## Ca4Pd [Pm-3m]
LDA results
volume per atom: 33.7 A^3/atom

## Li3YSc2S3Te3 [P31m]
r2SCAN results
volume per atom: 24.8 A^3/atom

## TiTaZrAl5 [P4/mmm]
HSE06 results
volume per atom: 16.7 A^3/atom

## KRb3In4Pb2Sn2 [I4mm]
r2SCAN results
volume per atom: 36.1 A^3/atom